Relaxed structures from a DFT study of a neutral Sn atom on C's site in H-covered diamond(110)

They can include metastable forms and reference structures, such as a clean host or a free molecule. Learned potentials proposed many of the starting structures, and made any amorphous part.

A slab (C191H48Sn), relaxed in r2SCAN+rVV10 with the first 48 atoms held:
240
Lattice="10.0618 0 0 0 10.6722 0 0 0 22.5" pbc="T T F"
H 0 0.266 6
H 2.515 0.266 6
H 5.031 0.266 6
H 7.546 0.266 6
H 1.258 2.402 6
H 3.773 2.402 6
H 6.289 2.402 6
H 8.804 2.402 6
H 0 3.823 6
H 2.515 3.823 6
H 5.031 3.823 6
H 7.546 3.823 6
H 1.258 5.96 6
H 3.773 5.96 6
H 6.289 5.96 6
H 8.804 5.96 6
H 0 7.381 6
H 2.515 7.381 6
H 5.031 7.381 6
H 7.546 7.381 6
H 1.258 9.517 6
H 3.773 9.517 6
H 6.289 9.517 6
H 8.804 9.517 6
C 0 0.889 6.882
C 2.515 0.889 6.882
C 5.031 0.889 6.882
C 7.546 0.889 6.882
C 1.258 1.779 6.882
C 3.773 1.779 6.882
C 6.289 1.779 6.882
C 8.804 1.779 6.882
C 0 4.447 6.882
C 2.515 4.447 6.882
C 5.031 4.447 6.882
C 7.546 4.447 6.882
C 1.258 5.336 6.882
C 3.773 5.336 6.882
C 6.289 5.336 6.882
C 8.804 5.336 6.882
C 0 8.004 6.882
C 2.515 8.004 6.882
C 5.031 8.004 6.882
C 7.546 8.004 6.882
C 1.258 8.893 6.882
C 3.773 8.893 6.882
C 6.289 8.893 6.882
C 8.804 8.893 6.882
C 2.516 -0.001 8.125
C 5.031 -0.001 8.127
C 7.545 -0.001 8.125
C 1.258 2.67 8.125
C 3.774 2.67 8.129
C 6.288 2.67 8.129
C 8.804 2.67 8.125
C 0 3.555 8.124
C 2.516 3.555 8.126
C 5.031 3.555 8.129
C 7.546 3.555 8.126
C 1.258 6.227 8.124
C 3.774 6.227 8.125
C 6.288 6.227 8.125
C 8.803 6.227 8.124
C 0 7.112 8.124
C 2.516 7.113 8.124
C 5.031 7.113 8.125
C 7.546 7.113 8.124
C 1.258 9.785 8.124
C 3.774 9.785 8.126
C 6.288 9.785 8.126
C 8.804 9.785 8.124
C 0 10.671 8.124
C 0 0.89 9.38
C 2.517 0.89 9.385
C 5.031 0.891 9.389
C 7.545 0.89 9.385
C 1.259 1.779 9.382
C 3.774 1.78 9.391
C 6.288 1.78 9.391
C 8.803 1.779 9.382
C 0 4.446 9.381
C 2.517 4.445 9.385
C 5.031 4.446 9.39
C 7.545 4.445 9.385
C 1.259 5.335 9.382
C 3.774 5.335 9.385
C 6.288 5.335 9.385
C 8.803 5.335 9.382
C 0 8.004 9.38
C 2.517 8.004 9.381
C 5.031 8.004 9.383
C 7.545 8.004 9.381
C 1.259 8.894 9.38
C 3.774 8.895 9.384
C 6.288 8.895 9.384
C 8.803 8.894 9.38
C 0 0.001 10.635
C 2.517 0.002 10.641
C 5.031 0.004 10.649
C 7.544 0.002 10.641
C 1.259 2.667 10.639
C 8.803 2.667 10.639
C 0 3.556 10.637
C 2.517 3.556 10.645
C 7.545 3.556 10.645
C 1.259 6.223 10.637
C 3.774 6.223 10.641
C 6.288 6.223 10.641
C 8.803 6.223 10.637
C 0 7.112 10.635
C 2.517 7.114 10.637
C 5.031 7.114 10.641
C 7.545 7.114 10.637
C 1.258 9.784 10.635
C 3.775 9.786 10.642
C 6.287 9.786 10.642
C 8.804 9.784 10.635
C 3.774 2.669 10.656
C 6.287 2.669 10.656
C 5.031 3.556 10.657
C 0 0.887 11.891
C 2.517 0.89 11.903
C 5.031 0.895 11.916
C 7.545 0.89 11.903
C 1.258 1.778 11.894
C 3.775 1.782 11.924
C 6.287 1.782 11.924
C 8.804 1.778 11.894
C 0 4.445 11.891
C 2.517 4.443 11.902
C 5.031 4.445 11.921
C 7.545 4.443 11.902
C 1.259 5.333 11.894
C 3.773 5.335 11.902
C 6.289 5.335 11.902
C 8.802 5.333 11.894
C 0 8.001 11.886
C 2.515 8.008 11.89
C 5.031 8.007 11.896
C 7.547 8.008 11.89
C 1.257 8.892 11.886
C 3.775 8.897 11.897
C 6.287 8.897 11.897
C 8.805 8.892 11.886
C 1.256 2.662 13.15
C 8.806 2.662 13.15
C 0 3.558 13.144
C 1.259 6.226 13.144
C 3.763 6.235 13.147
C 6.298 6.235 13.147
C 8.803 6.226 13.144
C 0 7.109 13.14
C 2.513 7.121 13.142
C 7.549 7.121 13.142
C 1.255 9.774 13.14
C 8.807 9.774 13.14
C 0 10.663 13.14
C 5.031 0.01 13.174
C 3.771 2.672 13.205
C 6.291 2.672 13.205
C 2.514 3.556 13.167
C 5.031 3.561 13.219
C 7.548 3.556 13.167
C 5.031 7.118 13.152
C 3.774 9.785 13.159
C 6.288 9.785 13.159
C 2.51 10.665 13.153
C 7.552 10.665 13.153
C 0 0.873 14.397
C 2.499 0.867 14.417
C 7.563 0.867 14.417
C 1.243 1.761 14.402
C 8.819 1.761 14.402
C 2.506 4.446 14.421
C 7.556 4.446 14.421
C 0 4.46 14.394
C 5.031 4.533 14.43
C 1.257 5.339 14.405
C 8.805 5.339 14.405
C 3.764 5.356 14.41
C 6.298 5.355 14.41
C 0 7.996 14.392
C 2.511 8.01 14.4
C 5.031 8.009 14.411
C 7.55 8.01 14.4
C 1.251 8.878 14.392
C 3.773 8.89 14.413
C 6.288 8.89 14.413
C 8.811 8.878 14.392
C 5.031 0.899 14.46
C 3.749 1.764 14.472
C 6.313 1.764 14.472
C 1.194 2.686 15.614
C 8.867 2.686 15.614
C 0 3.55 15.606
C 1.254 6.25 15.635
C 3.756 6.268 15.628
C 6.305 6.268 15.628
C 8.808 6.25 15.635
C 0 7.099 15.63
C 2.504 7.113 15.635
C 5.031 7.103 15.646
C 7.558 7.113 15.635
C 1.245 9.766 15.623
C 8.817 9.766 15.623
C 0 10.629 15.626
C 2.491 10.61 15.639
C 7.571 10.61 15.64
C 2.415 3.522 15.652
C 7.647 3.522 15.652
C 3.769 9.787 15.653
C 6.293 9.787 15.653
C 5.031 10.647 15.671
C 3.522 2.53 15.788
C 6.54 2.53 15.788
H 0 0.546 16.547
H 1.176 2.101 16.538
H 8.886 2.101 16.538
Sn 5.031 3.688 16.461
H 0 4.135 16.531
H 3.728 5.667 16.549
H 6.334 5.667 16.549
H 0 7.698 16.543
H 2.499 7.711 16.548
H 7.563 7.711 16.548
H 1.233 9.167 16.536
H 8.829 9.167 16.536
H 2.44 0.495 16.572
H 7.622 0.495 16.572
H 5.031 0.575 16.59
H 3.241 1.849 16.575
H 6.821 1.849 16.575
H 2.355 4.132 16.561
H 7.707 4.132 16.561
H 1.253 5.661 16.555
H 8.809 5.661 16.555
H 5.031 7.699 16.561
H 3.766 9.183 16.563
H 6.296 9.183 16.563
H 5.032 4.28 18.062

A slab (C191H48Sn), relaxed in r2SCAN+rVV10 with the first 48 atoms held:
240
Lattice="10.0618 0 0 0 10.6722 0 0 0 22.5" pbc="T T F"
H 0 0.266 6
H 2.515 0.266 6
H 5.031 0.266 6
H 7.546 0.266 6
H 1.258 2.402 6
H 3.773 2.402 6
H 6.289 2.402 6
H 8.804 2.402 6
H 0 3.823 6
H 2.515 3.823 6
H 5.031 3.823 6
H 7.546 3.823 6
H 1.258 5.96 6
H 3.773 5.96 6
H 6.289 5.96 6
H 8.804 5.96 6
H 0 7.381 6
H 2.515 7.381 6
H 5.031 7.381 6
H 7.546 7.381 6
H 1.258 9.517 6
H 3.773 9.517 6
H 6.289 9.517 6
H 8.804 9.517 6
C 0 0.889 6.882
C 2.515 0.889 6.882
C 5.031 0.889 6.882
C 7.546 0.889 6.882
C 1.258 1.779 6.882
C 3.773 1.779 6.882
C 6.289 1.779 6.882
C 8.804 1.779 6.882
C 0 4.447 6.882
C 2.515 4.447 6.882
C 5.031 4.447 6.882
C 7.546 4.447 6.882
C 1.258 5.336 6.882
C 3.773 5.336 6.882
C 6.289 5.336 6.882
C 8.804 5.336 6.882
C 0 8.004 6.882
C 2.515 8.004 6.882
C 5.031 8.004 6.882
C 7.546 8.004 6.882
C 1.258 8.893 6.882
C 3.773 8.893 6.882
C 6.289 8.893 6.882
C 8.804 8.893 6.882
C 0 -0.001 8.123
C 1.258 2.672 8.125
C 3.773 2.67 8.126
C 6.289 2.67 8.126
C 8.804 2.672 8.125
C 0 3.557 8.126
C 2.516 3.557 8.127
C 5.031 3.556 8.124
C 7.546 3.557 8.127
C 1.258 6.227 8.125
C 3.773 6.227 8.128
C 6.289 6.227 8.128
C 8.804 6.227 8.125
C 0 7.112 8.124
C 2.516 7.112 8.125
C 5.031 7.112 8.128
C 7.546 7.112 8.125
C 1.258 9.785 8.123
C 3.773 9.784 8.125
C 6.288 9.784 8.125
C 8.804 9.785 8.123
C 2.515 10.67 8.124
C 5.031 10.67 8.125
C 7.547 10.67 8.124
C 0 0.894 9.38
C 2.514 0.889 9.381
C 5.031 0.89 9.384
C 7.547 0.889 9.381
C 1.258 1.782 9.383
C 3.772 1.779 9.384
C 6.29 1.779 9.384
C 8.804 1.782 9.383
C 0 4.448 9.385
C 2.516 4.447 9.388
C 5.031 4.445 9.384
C 7.546 4.447 9.388
C 1.258 5.337 9.386
C 3.774 5.336 9.39
C 6.288 5.336 9.39
C 8.804 5.337 9.386
C 0 8.002 9.379
C 2.515 8.003 9.383
C 5.031 8.001 9.387
C 7.546 8.003 9.383
C 1.256 8.892 9.379
C 3.773 8.892 9.384
C 6.289 8.892 9.384
C 8.806 8.892 9.379
C 0 0.007 10.632
C 1.258 2.672 10.643
C 3.77 2.666 10.644
C 6.292 2.666 10.644
C 8.804 2.672 10.643
C 0 3.56 10.644
C 2.516 3.559 10.648
C 5.031 3.559 10.637
C 7.546 3.559 10.648
C 1.258 6.226 10.643
C 8.804 6.226 10.643
C 0 7.115 10.638
C 2.514 7.116 10.643
C 7.548 7.116 10.643
C 1.253 9.785 10.63
C 3.772 9.782 10.638
C 6.289 9.782 10.638
C 8.809 9.785 10.63
C 2.51 10.668 10.634
C 5.031 10.669 10.639
C 7.552 10.668 10.634
C 3.774 6.223 10.655
C 6.288 6.223 10.655
C 5.031 7.113 10.651
C 0 0.899 11.892
C 2.506 0.879 11.888
C 5.031 0.881 11.898
C 7.556 0.879 11.888
C 1.257 1.783 11.897
C 3.753 1.754 11.894
C 6.309 1.754 11.894
C 8.805 1.783 11.897
C 0 4.45 11.904
C 2.516 4.449 11.913
C 5.031 4.431 11.911
C 7.546 4.449 11.913
C 1.257 5.339 11.905
C 3.77 5.334 11.926
C 6.292 5.334 11.926
C 8.805 5.339 11.905
C 0 8.008 11.889
C 2.504 8.019 11.891
C 5.031 8.005 11.907
C 7.558 8.019 11.891
C 1.251 8.903 11.884
C 3.771 8.896 11.897
C 6.291 8.896 11.897
C 8.811 8.903 11.884
C 0 0.013 13.143
C 3.759 2.627 13.15
C 6.303 2.627 13.15
C 5.031 3.428 13.062
C 0 7.12 13.149
C 2.497 7.148 13.144
C 7.565 7.148 13.144
C 1.249 9.791 13.14
C 8.813 9.791 13.14
C 2.508 10.67 13.148
C 7.554 10.67 13.148
C 1.258 2.674 13.164
C 8.803 2.674 13.164
C 0 3.566 13.164
C 2.514 3.565 13.174
C 7.548 3.565 13.174
C 1.251 6.233 13.158
C 8.811 6.233 13.158
C 3.741 6.262 13.175
C 6.321 6.262 13.175
C 5.031 7.125 13.178
C 3.77 9.786 13.153
C 6.292 9.786 13.153
C 5.031 10.669 13.155
C 0 0.901 14.408
C 2.502 0.875 14.418
C 5.031 0.87 14.426
C 7.56 0.875 14.418
C 3.766 1.74 14.441
C 6.296 1.74 14.441
C 1.255 1.779 14.419
C 8.807 1.779 14.419
C 0 4.466 14.43
C 1.222 5.343 14.437
C 8.84 5.343 14.437
C 0 8.014 14.399
C 2.496 8.041 14.411
C 5.031 8.029 14.422
C 7.566 8.041 14.411
C 1.242 8.905 14.393
C 3.768 8.905 14.413
C 6.294 8.905 14.413
C 8.819 8.905 14.393
C 2.457 4.481 14.455
C 7.605 4.481 14.455
C 3.552 5.514 14.474
C 6.51 5.514 14.474
Sn 5.031 4.333 14.853
C 0 7.125 15.649
C 1.236 9.796 15.623
C 8.826 9.796 15.623
C 2.491 10.624 15.641
C 7.571 10.624 15.641
C 0 10.662 15.628
C 1.24 2.686 15.659
C 8.822 2.686 15.659
C 0 3.549 15.654
C 2.501 3.523 15.698
C 7.561 3.523 15.698
C 1.242 6.281 15.665
C 8.82 6.281 15.665
C 3.693 6.376 15.714
C 6.369 6.376 15.714
C 2.456 7.202 15.691
C 5.031 7.166 15.68
C 7.606 7.202 15.691
C 3.765 9.797 15.652
C 6.297 9.797 15.652
C 5.031 10.645 15.66
C 3.68 2.496 15.802
C 6.382 2.496 15.802
C 5.031 3.027 16.336
H 3.321 1.794 16.541
H 6.741 1.794 16.541
H 1.21 9.203 16.537
H 8.852 9.203 16.537
H 2.442 0.509 16.574
H 7.62 0.509 16.574
H 0 0.574 16.552
H 5.031 0.584 16.568
H 1.214 2.08 16.569
H 8.848 2.08 16.569
H 0 4.141 16.573
H 2.498 4.11 16.622
H 7.564 4.11 16.622
H 1.249 5.695 16.59
H 8.813 5.695 16.59
H 3.693 5.759 16.628
H 6.369 5.759 16.628
H 0 7.736 16.554
H 2.369 7.83 16.579
H 5.031 7.788 16.574
H 7.693 7.83 16.579
H 3.76 9.193 16.561
H 6.301 9.193 16.561
H 5.031 3.281 17.393

A slab (C191H48Sn), relaxed in r2SCAN+rVV10 with the first 48 atoms held:
240
Lattice="10.0618 0 0 0 10.6722 0 0 0 22.5" pbc="T T F"
H 0 0.266 6
H 2.515 0.266 6
H 5.031 0.266 6
H 7.546 0.266 6
H 1.258 2.402 6
H 3.773 2.402 6
H 6.289 2.402 6
H 8.804 2.402 6
H 0 3.823 6
H 2.515 3.823 6
H 5.031 3.823 6
H 7.546 3.823 6
H 1.258 5.96 6
H 3.773 5.96 6
H 6.289 5.96 6
H 8.804 5.96 6
H 0 7.381 6
H 2.515 7.381 6
H 5.031 7.381 6
H 7.546 7.381 6
H 1.258 9.517 6
H 3.773 9.517 6
H 6.289 9.517 6
H 8.804 9.517 6
C 0 0.889 6.882
C 2.515 0.889 6.882
C 5.031 0.889 6.882
C 7.546 0.889 6.882
C 1.258 1.779 6.882
C 3.773 1.779 6.882
C 6.289 1.779 6.882
C 8.804 1.779 6.882
C 0 4.447 6.882
C 2.515 4.447 6.882
C 5.031 4.447 6.882
C 7.546 4.447 6.882
C 1.258 5.336 6.882
C 3.773 5.336 6.882
C 6.289 5.336 6.882
C 8.804 5.336 6.882
C 0 8.004 6.882
C 2.515 8.004 6.882
C 5.031 8.004 6.882
C 7.546 8.004 6.882
C 1.258 8.893 6.882
C 3.773 8.893 6.882
C 6.289 8.893 6.882
C 8.804 8.893 6.882
C 0 -0.001 8.124
C 5.031 -0.001 8.129
C 1.257 2.668 8.128
C 3.772 2.669 8.126
C 6.29 2.669 8.126
C 8.805 2.668 8.128
C 0 3.555 8.129
C 2.514 3.555 8.128
C 5.031 3.556 8.109
C 7.548 3.555 8.128
C 1.257 6.226 8.126
C 3.77 6.23 8.123
C 6.292 6.23 8.123
C 8.805 6.226 8.126
C 0 7.11 8.125
C 2.513 7.115 8.125
C 5.031 7.114 8.127
C 7.549 7.115 8.125
C 1.255 9.785 8.124
C 3.773 9.786 8.127
C 6.289 9.786 8.127
C 8.807 9.785 8.124
C 2.514 10.67 8.126
C 7.548 10.67 8.126
C 5.031 4.445 9.344
C 0 0.885 9.388
C 2.511 0.883 9.388
C 5.031 0.888 9.394
C 7.55 0.883 9.388
C 1.256 1.776 9.389
C 3.771 1.776 9.391
C 6.291 1.776 9.391
C 8.806 1.776 9.389
C 0 4.445 9.39
C 2.513 4.447 9.388
C 7.549 4.447 9.388
C 1.256 5.335 9.389
C 3.766 5.343 9.378
C 6.295 5.343 9.378
C 8.805 5.335 9.389
C 0 7.998 9.382
C 2.506 8.012 9.38
C 5.031 8.01 9.385
C 7.556 8.012 9.38
C 1.251 8.891 9.379
C 3.771 8.895 9.385
C 6.291 8.895 9.385
C 8.811 8.891 9.379
C 5.031 3.579 10.591
C 1.256 6.226 10.648
C 8.806 6.226 10.648
C 3.744 6.266 10.629
C 6.318 6.266 10.629
C 0 7.109 10.647
C 2.502 7.134 10.635
C 5.031 7.131 10.644
C 7.56 7.134 10.635
C 1.25 9.766 10.64
C 3.77 9.775 10.648
C 6.292 9.775 10.648
C 8.812 9.766 10.64
C 2.499 10.648 10.639
C 7.563 10.648 10.639
C 0 10.662 10.645
C 1.254 2.663 10.651
C 3.764 2.667 10.651
C 6.298 2.667 10.651
C 8.808 2.663 10.651
C 0 3.555 10.651
C 2.511 3.555 10.651
C 7.551 3.555 10.651
C 5.031 10.666 10.653
C 5.031 4.626 11.672
C 2.489 0.845 11.888
C 7.572 0.845 11.888
C 0 0.879 11.907
C 5.031 0.873 11.92
C 3.722 1.723 11.903
C 6.34 1.723 11.903
C 1.247 1.768 11.909
C 8.815 1.768 11.909
C 0 4.442 11.915
C 2.51 4.442 11.912
C 7.552 4.442 11.912
C 1.258 5.333 11.914
C 8.804 5.333 11.914
C 3.753 5.39 11.869
C 6.309 5.39 11.869
C 0 7.992 11.91
C 2.513 8.001 11.912
C 5.031 8.005 11.916
C 7.549 8.001 11.912
C 1.253 8.883 11.91
C 3.771 8.889 11.914
C 6.291 8.889 11.914
C 8.809 8.883 11.91
C 3.52 2.473 13.191
C 6.542 2.473 13.191
C 1.217 2.665 13.184
C 8.845 2.664 13.184
C 2.45 3.528 13.19
C 7.612 3.528 13.19
C 0 3.55 13.182
C 1.261 6.215 13.18
C 3.78 6.233 13.202
C 6.282 6.233 13.202
C 8.801 6.215 13.18
C 0 7.103 13.173
C 2.514 7.112 13.184
C 5.031 7.12 13.19
C 7.547 7.112 13.184
C 1.249 9.77 13.17
C 3.769 9.774 13.176
C 6.293 9.774 13.176
C 8.812 9.77 13.17
C 2.503 10.649 13.178
C 7.559 10.649 13.178
C 0 10.666 13.17
C 5.031 10.66 13.178
Sn 5.031 3.609 13.274
C 0 0.876 14.445
C 5.031 0.866 14.448
C 0 7.994 14.429
C 2.504 8.015 14.439
C 5.031 8.017 14.449
C 7.558 8.015 14.439
C 1.247 8.883 14.429
C 3.768 8.891 14.439
C 6.293 8.891 14.439
C 8.815 8.883 14.429
C 2.484 0.837 14.481
C 7.578 0.837 14.481
C 3.716 1.707 14.478
C 6.345 1.707 14.478
C 1.245 1.757 14.454
C 8.817 1.757 14.454
C 0 4.447 14.451
C 2.508 4.447 14.483
C 7.554 4.447 14.483
C 1.257 5.333 14.455
C 8.804 5.333 14.455
C 3.75 5.396 14.571
C 6.312 5.396 14.571
C 5.031 4.639 14.884
C 1.246 2.672 15.686
C 3.747 2.652 15.725
C 6.315 2.652 15.725
C 8.815 2.672 15.686
C 0 3.533 15.682
C 2.502 3.524 15.705
C 7.56 3.524 15.705
C 1.252 6.256 15.681
C 8.81 6.256 15.682
C 0 7.096 15.67
C 2.476 7.159 15.704
C 5.031 7.156 15.714
C 7.586 7.159 15.704
C 1.238 9.768 15.677
C 3.767 9.784 15.681
C 6.295 9.784 15.681
C 8.824 9.768 15.677
C 0 10.635 15.672
C 2.488 10.606 15.699
C 5.031 10.636 15.681
C 7.574 10.606 15.699
C 3.725 6.341 15.755
C 6.337 6.341 15.755
C 5.031 3.513 15.901
H 2.48 0.532 16.614
H 7.582 0.532 16.614
H 0 0.558 16.589
H 5.031 0.568 16.593
H 3.688 2.028 16.617
H 6.374 2.028 16.617
H 1.237 2.074 16.602
H 8.825 2.074 16.602
H 0 4.131 16.598
H 2.495 4.118 16.624
H 7.567 4.118 16.624
H 1.258 5.663 16.601
H 8.804 5.663 16.601
H 0 7.699 16.579
H 2.408 7.782 16.596
H 5.031 7.787 16.602
H 7.654 7.782 16.596
H 1.201 9.163 16.583
H 3.778 9.176 16.588
H 6.284 9.176 16.588
H 8.861 9.163 16.583
H 3.729 5.741 16.674
H 6.333 5.741 16.674
H 5.031 3.859 16.957

A slab (C191H48Sn), relaxed in r2SCAN+rVV10 with the first 48 atoms held:
240
Lattice="10.0618 0 0 0 10.6722 0 0 0 22.5" pbc="T T F"
H 0 0.266 6
H 2.515 0.266 6
H 5.031 0.266 6
H 7.546 0.266 6
H 1.258 2.402 6
H 3.773 2.402 6
H 6.289 2.402 6
H 8.804 2.402 6
H 0 3.823 6
H 2.515 3.823 6
H 5.031 3.823 6
H 7.546 3.823 6
H 1.258 5.96 6
H 3.773 5.96 6
H 6.289 5.96 6
H 8.804 5.96 6
H 0 7.381 6
H 2.515 7.381 6
H 5.031 7.381 6
H 7.546 7.381 6
H 1.258 9.517 6
H 3.773 9.517 6
H 6.289 9.517 6
H 8.804 9.517 6
C 0 0.889 6.882
C 2.515 0.889 6.882
C 5.031 0.889 6.882
C 7.546 0.889 6.882
C 1.258 1.779 6.882
C 3.773 1.779 6.882
C 6.289 1.779 6.882
C 8.804 1.779 6.882
C 0 4.447 6.882
C 2.515 4.447 6.882
C 5.031 4.447 6.882
C 7.546 4.447 6.882
C 1.258 5.336 6.882
C 3.773 5.336 6.882
C 6.289 5.336 6.882
C 8.804 5.336 6.882
C 0 8.004 6.882
C 2.515 8.004 6.882
C 5.031 8.004 6.882
C 7.546 8.004 6.882
C 1.258 8.893 6.882
C 3.773 8.893 6.882
C 6.289 8.893 6.882
C 8.804 8.893 6.882
C 0 0.003 8.125
C 1.256 2.67 8.13
C 3.766 2.663 8.12
C 6.296 2.663 8.12
C 8.806 2.67 8.13
C 0 3.557 8.131
C 2.512 3.555 8.128
C 5.031 3.556 8.087
C 7.55 3.555 8.128
C 1.256 6.23 8.129
C 3.77 6.231 8.132
C 6.292 6.231 8.132
C 8.806 6.23 8.129
C 0 7.117 8.129
C 2.511 7.12 8.129
C 5.031 7.115 8.134
C 7.551 7.12 8.129
C 1.251 9.788 8.122
C 3.771 9.784 8.127
C 6.29 9.784 8.127
C 8.811 9.788 8.122
C 2.506 10.662 8.123
C 5.031 10.665 8.126
C 7.555 10.662 8.123
C 5.031 4.423 9.327
C 0 0.893 9.393
C 2.501 0.868 9.379
C 5.031 0.871 9.387
C 7.561 0.868 9.379
C 3.742 1.736 9.37
C 6.32 1.736 9.37
C 1.255 1.777 9.392
C 8.807 1.777 9.392
C 0 4.449 9.394
C 2.51 4.449 9.392
C 7.552 4.449 9.392
C 1.253 5.342 9.393
C 3.762 5.339 9.391
C 6.3 5.339 9.391
C 8.809 5.342 9.393
C 0 8.015 9.39
C 2.497 8.031 9.382
C 5.031 8.012 9.395
C 7.565 8.031 9.382
C 1.249 8.911 9.385
C 3.769 8.902 9.392
C 6.292 8.902 9.392
C 8.812 8.911 9.385
C 5.031 3.368 10.396
C 3.752 2.611 10.606
C 6.31 2.611 10.606
C 3.717 6.288 10.642
C 6.345 6.288 10.642
C 2.487 7.164 10.63
C 7.575 7.164 10.63
C 0 0.011 10.66
C 2.511 0 10.659
C 7.551 0 10.659
C 1.257 2.67 10.658
C 8.805 2.67 10.658
C 0 3.561 10.659
C 2.508 3.561 10.652
C 7.554 3.561 10.652
C 1.246 6.239 10.652
C 8.816 6.239 10.652
C 0 7.128 10.653
C 5.031 7.136 10.663
C 1.252 9.792 10.659
C 3.771 9.787 10.66
C 6.291 9.787 10.66
C 8.809 9.792 10.659
C 5.031 10.669 10.66
C 0 0.898 11.926
C 2.514 0.889 11.931
C 5.031 0.882 11.932
C 7.548 0.889 11.931
C 1.259 1.785 11.927
C 3.776 1.766 11.936
C 6.286 1.766 11.936
C 8.802 1.785 11.927
C 0 4.455 11.926
C 2.445 4.478 11.929
C 7.616 4.478 11.929
C 1.215 5.34 11.926
C 8.847 5.34 11.926
C 3.508 5.538 11.928
C 6.554 5.538 11.928
C 0 8.013 11.925
C 2.504 8.028 11.927
C 5.031 8.018 11.926
C 7.558 8.028 11.927
C 1.251 8.908 11.926
C 3.769 8.905 11.927
C 6.293 8.905 11.927
C 8.811 8.908 11.926
Sn 5.031 4.431 11.954
C 0 0.011 13.191
C 2.51 0 13.198
C 7.552 0 13.198
C 1.257 2.669 13.196
C 8.805 2.669 13.196
C 0 3.562 13.193
C 2.509 3.562 13.211
C 7.553 3.562 13.211
C 1.246 6.238 13.198
C 8.816 6.238 13.198
C 3.718 6.286 13.217
C 6.344 6.286 13.217
C 0 7.128 13.195
C 5.031 7.136 13.191
C 2.487 7.164 13.224
C 7.575 7.164 13.224
C 1.252 9.792 13.192
C 3.77 9.786 13.194
C 6.292 9.786 13.194
C 8.81 9.792 13.192
C 5.031 10.67 13.2
C 3.752 2.61 13.273
C 6.31 2.61 13.273
C 5.031 3.368 13.511
C 0 0.896 14.459
C 2.498 0.867 14.485
C 5.031 0.87 14.482
C 7.564 0.867 14.485
C 3.74 1.728 14.509
C 6.322 1.728 14.509
C 1.254 1.773 14.464
C 8.807 1.773 14.464
C 0 4.454 14.458
C 2.51 4.452 14.472
C 7.552 4.452 14.472
C 1.253 5.34 14.461
C 3.762 5.335 14.485
C 6.3 5.335 14.485
C 8.808 5.34 14.461
C 0 8.018 14.458
C 2.495 8.036 14.471
C 5.031 8.016 14.456
C 7.567 8.036 14.471
C 1.246 8.908 14.465
C 3.768 8.898 14.46
C 6.294 8.898 14.46
C 8.816 8.908 14.465
C 5.031 4.424 14.595
C 1.252 2.687 15.694
C 3.754 2.665 15.746
C 6.308 2.665 15.746
C 8.81 2.687 15.694
C 0 3.543 15.689
C 2.506 3.538 15.708
C 7.556 3.538 15.708
C 1.254 6.252 15.691
C 3.765 6.259 15.701
C 6.297 6.259 15.701
C 8.808 6.252 15.691
C 0 7.104 15.688
C 2.506 7.112 15.697
C 5.031 7.106 15.689
C 7.556 7.112 15.697
C 1.242 9.799 15.704
C 3.769 9.791 15.702
C 6.293 9.791 15.702
C 8.819 9.799 15.704
C 2.5 10.634 15.711
C 5.031 10.637 15.709
C 7.562 10.634 15.711
C 0 10.664 15.698
C 5.031 3.519 15.832
H 0 0.594 16.61
H 2.502 0.562 16.624
H 5.031 0.569 16.62
H 7.56 0.562 16.624
H 1.244 2.089 16.609
H 8.817 2.089 16.609
H 0 4.141 16.604
H 2.494 4.141 16.621
H 7.568 4.141 16.621
H 1.252 5.656 16.608
H 3.769 5.667 16.622
H 6.293 5.667 16.622
H 8.81 5.656 16.608
H 0 7.699 16.605
H 2.498 7.702 16.617
H 5.031 7.707 16.601
H 7.564 7.702 16.617
H 1.224 9.191 16.611
H 3.768 9.181 16.608
H 6.294 9.181 16.608
H 8.838 9.191 16.611
H 3.705 2.065 16.658
H 6.356 2.065 16.658
H 5.031 4.039 16.8
